Computed values

| Compound | Space group | Case | Method | DOS within ~0.2 eV of E$_F$ [states/eV per atom] |
|---|---|---|---|---|
| AlBP2 | P-3m1 | at 1 GPa | r²SCAN+D4 | 0.282 |